Simulation summary

With ωB97M-V//r2SCAN+rVV10, we obtain for the reaction C5H9O2* + H2 → tBuCOOH + H* at a full inhibitor layer of pivalic acid (bound by tBuCOOH + NH2* → C5H9O2* + NH3; 3.4 per nm²) on a-Si₃N₄ with 4.3 NH₂/nm² and 4.3 NH/nm² (A = 1.16 nm² per cell) (remark: r2SCAN+rVV10 missed its lab check on layers' densities and losses; a higher saddle may lie on the way; its edge-sharing tetrahedra may be unusually reactive; one patch of a glass that a learned potential made; the slab has a lower form) a transition-state energy relative to the separated reactants of 1.99 eV and a largest local barrier along the path, from an on-path minimum of 1.99 eV.
Calculations on the reaction [C4H11O3Si]H* + HfCl4 → [C4H11O3Si]HfCl3* + HCl at a full inhibitor layer of butyltrihydroxysilane (bound by Si(nBu)(OH)3 → SiC4H11O3* + ½ H2; 5.4 per nm²) on W(110) (clean surface) (A = 1.48 nm² per cell) with optB88-vdW//r2SCAN+rVV10 (remark: not checked against measurements; from a constrained structure, not a true saddle) yield a transition-state energy relative to the separated reactants of 1.32 eV and an activation energy from the adsorbed state of 1.86 eV.